When NaLiTaNbO6 (R3) (under uniaxial strain of +3.6% in the [0001] direction, other dimensions fixed) is calculated with HSE06@PBE, the calculated band gap E_g is 6.22 eV.
When orthorhombic tridymite (silica) (C222_1) ((001) biaxial strain, ε = +2%) is calculated with DFT-PBEsol, the calculated band gap E_g is 5.39 eV. Measurements on unstrained SiO2 (quartz, P3121) find a band gap of 9.0 eV (approximate).
When AlBNSb (R3m) is calculated with LAK, the calculated band gap E_g is 0.00 eV.
We ran AM05 on Ta2NbCN2 (Amm2) and found that its calculated band gap E_g is 0.00 eV.
When cuprous aluminate (I-42d) ((001) biaxial strain, ε = +2.4%) is calculated with DFT-PBEsol, the calculated band gap E_g is 0.00 eV.
When cubic diamond (carbon) ((001) biaxial strain, ε = +1%) is calculated with GW (G₀W₀@PBE), the calculated band gap E_g is 5.21 eV. Experimentally, unstrained C (diamond, Fd-3m) has a band gap of 5.47 eV (300 K).
We ran HSEsol on SiGe (Pm) (-2% [001] uniaxial strain) and found that its calculated band gap E_g is 0.72 eV. Experiment gives Si0.5Ge0.5 (alloy, amorphous) an optical gap of 1.45 eV (film, hydrogenated a-Si,Ge:H, about 50 at.% Ge, glow discharge, Tauc plot).
When TiWNi2Si4 (P2/m) is calculated with DFT-PBE, the calculated band gap E_g is 0.00 eV.
We ran r2SCAN+rVV10 on Na4P3Br3 (Imm2) and found that its calculated band gap E_g is 1.97 eV.
When Al2NBr (P-6m2) is calculated with DFT-r2SCAN, the calculated band gap E_g is 0.00 eV.
When ScIn2GaO6 (R3) (-3.6% biaxial strain in (0001), no Poisson relaxation) is calculated with DFT-PBE, the calculated band gap E_g is 2.73 eV.
We ran DFT-PBE on LaCoO2S (Pmm2) and found that its calculated band gap E_g is 0.00 eV.
When SnHfO2S (P4/mmm) is calculated with DFT-r2SCAN, the calculated band gap E_g is 0.92 eV.
When AlB3N3P (Pmm2) (external pressure of 3 GPa) is calculated with GW (G₀W₀@PBEsol), the calculated band gap E_g is 1.96 eV.
We ran HSE06@PBE on h-BN (P63/mmc) (at 4 GPa) and found that its calculated band gap E_g is 4.35 eV. Measurements on BN (h-BN, P63/mmc) at ambient pressure find a band gap of 6.1 eV.
We ran rVV10 on VSnTe4 (P3m1) and found that its calculated band gap E_g is 0.00 eV.
When Zn3CdSn2O8 (Pm) (-3.6% [001] uniaxial strain) is calculated with PBEsol0, the calculated band gap E_g is 3.00 eV.
When GST124 (I-4m2) (external pressure of 4 GPa) is calculated with DFT-r2SCAN, the calculated band gap E_g is 0.00 eV.
When HfZrTiO6 (P3m1) is calculated with DFT-PBEsol, the calculated band gap E_g is 1.89 eV.
When WZrSe3Te (P3m1) is calculated with DFT-PBEsol, the calculated band gap E_g is 0.00 eV.
When 2H-lead(II) iodide ((0001) biaxial strain, ε = +3%) is calculated with PBE0, the calculated band gap E_g is 3.47 eV. Measurements on unstrained PbI2 (hexagonal, P-3m1) find a band gap of 2.3 eV (300 K, direct).
We ran DFT-PBE on In3Sb (Pmm2) ((100) biaxial strain, ε = -3.6%) and found that its calculated band gap E_g is 0.00 eV.
We ran DFT (LDA) on WMoS3Se (P3m1) (+6.75% shear strain between [1-100] and [11-20]) and found that its calculated band gap E_g is 0.67 eV.
When cubic strontium stannate (Pm-3m) is calculated with AM05, the calculated band gap E_g is 0.76 eV. In the lab, SrSnO3 (Pnma) shows a band gap of 4.16 eV.